DFT results

Task: estimate the ωB97M-V//ωB97X-D3(BJ) result for gaseous Rh(Me-amd)(CO)2 (name: dicarbonyl(N,N'-dimethylacetamidinato)rhodium) (remark: not checked against measurements).
Answer: vertical IP 7.59 eV, adiabatic ionisation energy 7.15 eV, adiabatic electron affinity 0.26 eV and vertical electron detachment energy of the anion 1.24 eV